{"formula": "orthorhombic Ca2CoCuN2", "sg": "Pmmm", "xc": "PBEsol+DMFT", "largest lasting moment of a d shell in the paramagnet [μB]": 1.648, "largest instantaneous moment of a d shell [μB]": 1.914}
{"formula": "orthorhombic NbFeGe", "sg": "Pnma", "case": "(010) surface plane, film thickness 7.6 Å", "xc": "PBEsol+DMFT", "largest lasting moment of a d shell in the paramagnet [μB]": 2.349, "largest instantaneous moment of a d shell [μB]": 2.624}
{"formula": "ZrCo4P2", "sg": "P42/mnm", "case": "(001) surface, 5.2 Å film", "xc": "PBEsol+DMFT", "largest lasting moment of a d shell in the paramagnet [μB]": 0.512, "largest instantaneous moment of a d shell [μB]": 1.492, "mass enhancement of the quasiparticles": 1.767}
{"formula": "monoclinic SrMgCuF8", "sg": "Cm", "xc": "PBEsol+DMFT", "largest lasting moment of a d shell in the paramagnet [μB]": 0.923, "largest instantaneous moment of a d shell [μB]": 1.302}
{"formula": "orthorhombic Mn2PtNi9", "sg": "Cmmm", "case": "neutral vacancy on the nickel sublattice (V_Ni) (site 4 of 4), calculated in a cell of 24 atoms", "xc": "PBEsol+DMFT", "largest lasting moment of a d shell in the paramagnet [μB]": 3.597, "largest instantaneous moment of a d shell [μB]": 3.745}
{"formula": "Sc3Co2In4", "sg": "P-6", "case": "neutral Co vacancy (9-fold site), 27-atom cell", "xc": "PBEsol+DMFT", "largest lasting moment of a d shell in the paramagnet [μB]": 0.589, "largest instantaneous moment of a d shell [μB]": 1.477}
{"formula": "K2NiF4-type K2CoF4", "case": "(001) surface plane, film thickness 6.5 Å", "xc": "PBEsol+DMFT", "largest lasting moment of a d shell in the paramagnet [μB]": 2.923, "largest instantaneous moment of a d shell [μB]": 2.936}
{"formula": "4H-NbSe2", "xc": "PBEsol+DMFT", "largest lasting moment of a d shell in the paramagnet [μB]": 0.281, "largest instantaneous moment of a d shell [μB]": 1.714}
{"formula": "monoclinic NiFe2Se4", "sg": "C2/m", "case": "(001) surface plane, film thickness 10.4 Å", "xc": "PBEsol+DMFT", "largest lasting moment of a d shell in the paramagnet [μB]": 2.616, "largest instantaneous moment of a d shell [μB]": 2.858}
{"formula": "rhombohedral MnHgSe2", "sg": "R-3m", "xc": "PBEsol+DMFT", "largest lasting moment of a d shell in the paramagnet [μB]": 3.103, "largest instantaneous moment of a d shell [μB]": 3.348}
{"formula": "monoclinic TiNbCoSi2", "sg": "C2/m", "xc": "PBEsol+DMFT", "largest lasting moment of a d shell in the paramagnet [μB]": 0.135, "largest instantaneous moment of a d shell [μB]": 1.736, "mass enhancement of the quasiparticles": 1.212}
{"formula": "cubic MgScNi4", "sg": "F-43m", "case": "substitutional manganese impurity at the nickel site (Mn_Ni), 1 of 16 replaced", "xc": "PBEsol+DMFT", "largest lasting moment of a d shell in the paramagnet [μB]": 3.114, "largest instantaneous moment of a d shell [μB]": 3.359}
{"formula": "tetragonal NiTl6", "sg": "P4/mmm", "xc": "PBEsol+DMFT", "largest lasting moment of a d shell in the paramagnet [μB]": 0.119, "largest instantaneous moment of a d shell [μB]": 0.973, "mass enhancement of the quasiparticles": 1.167}
{"formula": "tetragonal Co4Ni", "sg": "I4/m", "case": "(110) surface plane, film thickness 7.7 Å", "xc": "PBEsol+DMFT", "largest lasting moment of a d shell in the paramagnet [μB]": 1.596, "largest instantaneous moment of a d shell [μB]": 1.865, "mass enhancement of the quasiparticles": 3.730}
{"formula": "monoclinic LaTiNbO6", "sg": "C2", "xc": "PBEsol+DMFT", "largest lasting moment of a d shell in the paramagnet [μB]": 0.031, "largest instantaneous moment of a d shell [μB]": 1.170}
{"formula": "tetragonal Zr3Co2Ag", "sg": "P4/mmm", "xc": "PBEsol+DMFT", "largest lasting moment of a d shell in the paramagnet [μB]": 0.463, "largest instantaneous moment of a d shell [μB]": 1.490, "mass enhancement of the quasiparticles": 1.389}
{"formula": "monoclinic NbI3Br", "sg": "C2/m", "xc": "PBEsol+DMFT", "largest lasting moment of a d shell in the paramagnet [μB]": 0.000, "largest instantaneous moment of a d shell [μB]": 1.633}
{"formula": "cubic Fe3Si", "sg": "Fm-3m", "case": "substitutional beryllium impurity at the silicon site (Be_Si), 1 of 8 replaced", "xc": "PBEsol+DMFT", "largest lasting moment of a d shell in the paramagnet [μB]": 2.322, "largest instantaneous moment of a d shell [μB]": 2.593}
{"formula": "tetragonal PtNi3", "sg": "I4/mmm", "case": "(100) surface plane, film thickness 3.6 Å", "xc": "PBEsol+DMFT", "largest lasting moment of a d shell in the paramagnet [μB]": 0.810, "largest instantaneous moment of a d shell [μB]": 1.058, "mass enhancement of the quasiparticles": 5.638}
{"formula": "rhombohedral MgMnIn4Se8", "sg": "R3m", "case": "substitutional iodine impurity at the selenium site (I_Se) (next to 4 In), 1 of 16 replaced", "xc": "PBEsol+DMFT", "remark": "not the ground state", "largest lasting moment of a d shell in the paramagnet [μB]": 4.444, "largest instantaneous moment of a d shell [μB]": 4.490}
{"formula": "Ca2NbPt3Ge4", "sg": "P-4m2", "xc": "PBEsol+DMFT", "largest lasting moment of a d shell in the paramagnet [μB]": 0.130, "largest instantaneous moment of a d shell [μB]": 1.774}
{"formula": "tetragonal SrNiSiN", "sg": "P4/nmm", "case": "(100) surface plane, film thickness 3.7 Å", "xc": "PBEsol+DMFT", "largest lasting moment of a d shell in the paramagnet [μB]": 0.000, "largest instantaneous moment of a d shell [μB]": 0.620, "mass enhancement of the quasiparticles": 1.004}
{"formula": "hexagonal MgNi3", "sg": "P6_3/mmc", "case": "(0001) surface plane, film thickness 4.1 Å", "xc": "PBEsol+DMFT", "largest lasting moment of a d shell in the paramagnet [μB]": 0.367, "largest instantaneous moment of a d shell [μB]": 0.985, "mass enhancement of the quasiparticles": 2.631}
{"formula": "Cr2GaC MAX phase", "case": "substitutional sodium impurity at the chromium site (Na_Cr), 1 of 16 replaced", "xc": "PBEsol+DMFT", "largest lasting moment of a d shell in the paramagnet [μB]": 0.683, "largest instantaneous moment of a d shell [μB]": 2.076}
{"formula": "monoclinic PdPtAg2O4", "sg": "P2/m", "xc": "PBEsol+DMFT", "largest lasting moment of a d shell in the paramagnet [μB]": 0.051, "largest instantaneous moment of a d shell [μB]": 1.135}
{"formula": "Y2MnPt3Ga4", "sg": "P-4m2", "case": "neutral Ga vacancy (site 1 of 3), 30-atom cell", "xc": "PBEsol+DMFT", "largest lasting moment of a d shell in the paramagnet [μB]": 3.246, "largest instantaneous moment of a d shell [μB]": 3.465}
{"formula": "V4InC2Sb", "sg": "P-6m2", "case": "W substituting for V (site 2 of 2), 1 in 16", "xc": "PBEsol+DMFT", "largest lasting moment of a d shell in the paramagnet [μB]": 0.272, "largest instantaneous moment of a d shell [μB]": 1.827}
{"formula": "rhombohedral FeCo5", "sg": "R32", "case": "substitutional nickel impurity at the iron site (Ni_Fe), 1 of 4 replaced", "xc": "PBEsol+DMFT", "largest lasting moment of a d shell in the paramagnet [μB]": 1.711, "largest instantaneous moment of a d shell [μB]": 2.357}
{"formula": "tetragonal VNi2Si3", "sg": "P-4m2", "case": "substitutional bismuth impurity at the silicon site (Bi_Si) (site 1 of 3), x_Bi = 16.7%", "xc": "PBEsol+DMFT", "largest lasting moment of a d shell in the paramagnet [μB]": 1.139, "largest instantaneous moment of a d shell [μB]": 2.218}
{"formula": "tetragonal FePt2Ga", "sg": "I4/mmm", "case": "neutral antisite gallium on the iron sublattice (Ga_Fe), calculated in a cell of 32 atoms", "xc": "PBEsol+DMFT", "largest lasting moment of a d shell in the paramagnet [μB]": 2.706, "largest instantaneous moment of a d shell [μB]": 2.858}
{"formula": "cubic LiScPdGe", "sg": "F-43m", "case": "substitutional lutetium impurity at the scandium site (Lu_Sc), x_Lu = 25%", "xc": "PBEsol+DMFT", "largest lasting moment of a d shell in the paramagnet [μB]": 0.000, "largest instantaneous moment of a d shell [μB]": 0.768}
{"formula": "L12 Fe3Ga", "xc": "PBEsol+DMFT", "largest lasting moment of a d shell in the paramagnet [μB]": 1.780, "largest instantaneous moment of a d shell [μB]": 2.325}